Simulation summary

r2SCAN run on LaNa2CsI6 [R3, rhombohedral] finished: atomic volume = 45.7 A^3/atom
PBEsol run on ScCuBe2Te4 [I-42m, tetragonal] finished: total (electronic + ionic) dielectric constant = 11.4
HSE06 run on lutetium orthotantalate [Cmc21, orthorhombic] finished: density = 8.850 g/cm3, mean NN distance = 1.991 Å, a-axis lattice constant = 3.812 Å, lattice parameter b = 15.40 Å, length of lattice vector c = 5.369 Å, average Lu-site bond length (9 nearest neighbors) = 2.581 Å; vs measured: LuTaO4 (phase not stated): density = 9.75 g/cm³
WC run on Ga2Sc6N [Fm-3m, cubic] finished: calculated band gap = 0.00 eV
LDA run on NiV4 [C2/m, monoclinic] finished: electronic DOS in a window of about ±0.2 eV centered on the Fermi energy = 1.140 states/eV per atom
r²SCAN+D3(BJ)-ATM run on cubic rhenium(VI) oxide, +1.5% uniaxial strain along [111] finished: ρ0λ within the basal plane = 13.14 10⁻¹⁶ Ω m², c-axis resistivity scaling figure of merit (ρ0λ) = 12.75 10⁻¹⁶ Ω m², strain energy Es = 1.888 meV/atom, uniaxial stress σ (positive in tension) = 3.102 GPa
PBEsol+D3(BJ) run on SrH2PbO2Cl2 [Cm, monoclinic] finished: atomic volume = 16.2 A^3/atom
optB88-vdW run on AuPdPt10 [C2/m, monoclinic] finished: electronic DOS in a window of about ±0.4 eV centered on the Fermi energy = 1.400 states/eV per atom